DFT results

1. surface reaction CH3CH(CH3)OH* → CH3C(CH3)OH* + H* over Ru(0001) in the presence of 2.5 adsorbed acac groups per nm², 1.59 nm² cell, acac: acetylacetonate: harmonic transition-state theory on r²SCAN+rVV10//rev-vdW-DF2 (remark: the same calculation in rev-vdW-DF2 missed its lab check on clean surfaces' barriers; the barrier may be too high, as the path starts above the reactants' lowest state; may be too fast, as any rise to the separated fragments isn't counted) log10 kf(200 °C) in s⁻¹ 0.0, log10 kf(300 °C) in s⁻¹ 2.3, log10 kf(400 °C) in s⁻¹ 3.9, log10 of the reactive sticking probability at 300 °C, assuming no blocking by the layer -8.3
2. cleavage of adsorbed NH3 to adsorbed NH2 plus adsorbed H on Mo(110) precovered to 1.1 PhMe per nm², lateral cell area: 1.75 nm²: harmonic transition-state theory on RPBE//rev-vdW-DF2 log10 kf(200 °C) in s⁻¹ 5.2, log10 kf(300 °C) in s⁻¹ 6.4, log10 kf(400 °C) in s⁻¹ 7.3, log10 of the reverse rate constant in s⁻¹ at 300 °C, per site at unit coverages -0.4